First-principles data

* Sr₂Au₃Ga₆ (space group P31m, No. 157), V_Ga× (4-fold site), 33 atoms per supercell: DFT (PBEsol) D(E) averaged from about 0.4 eV below to about 0.4 eV above E_F 0.435 states/eV per atom
* WMn₂Si (space group Fm3̄m, No. 225): WC (remark: doubtful: it includes the strain energy of another functional's geometry) ΔE_f -0.32 eV per atom
* Sc₅Al₃(110) slab (space group P4/mmm, No. 123), slab thickness = 8.8 Å: DFT (PBEsol) D(E) averaged from about 0.2 eV below to about 0.2 eV above E_F 1.319 states/eV per atom
* Hf₄PdCu (space group P4/mmm, No. 123), V_Pd×, 54 atoms per supercell: HSE06 hybrid DFT D(E) averaged from about 0.4 eV below to about 0.4 eV above E_F 0.532 states/eV per atom
* Pd4Cu3Sn2 (space group C2/m), (100) surface, 8.0 Å film: r2SCAN+SOC (remark: doubtful: it includes the strain energy of another functional's geometry) surface energy γ 1.37 J m⁻²
* wurtzite cadmium selenide (space group P6₃mc, No. 186), Ga_Cd, substitution level 1/18: HSE06 hybrid DFT calculated max. energy gap near E_F 1.351 eV, calculated E_gap (HOMO-LUMO) 0.000 eV; vs experimental value: undoped CdSe (P63mc): band gap = 1.74 eV (300 K)
* NpCuPO (space group P4/nmm, No. 129): PBEsol+U+D3(BJ) D(E) averaged from about 0.2 eV below to about 0.2 eV above E_F 0.752 states/eV per atom, DOS spin polarization near E_F 76.56 %, largest atomic spin magnetic moment 2.954 Bohr magnetons
* Ni₄AgAl₅(110) slab (space group P4/mmm, No. 123), slab thickness = 4.1 Å: HSE03 (remark: doubtful) D(E) averaged from about 0.2 eV below to about 0.2 eV above E_F 0.456 states/eV per atom